* InGa3Al2P6 (P3m1): AM05 hole mass (harmonic mean over directions) 0.344 m_e
* LaBiSc2O6 (R32): RPBE mean electron effective mass 0.51 electron masses